Calculated properties

CaPdAuAg (I-4m2) by r²SCAN → V/N 18.7 Å3/atom
K3F2Br (Immm), (100) surface, 6.4 Å film by HSE → CBM depth below vacuum 1.20 eV
chalcopyrite CdSnP$_{2}$ (I$\bar{4}$2d), Pt substitutional on Sn (PtSn), 1 in 8 by r2SCAN+D3(BJ)-ATM → substitution energy 1.09 eV
Cs$_{2}$TeI$_{4}$ (I4/mmm) by r²SCAN → length of lattice vector a 8.622 Å, lattice parameter c 10.18 Å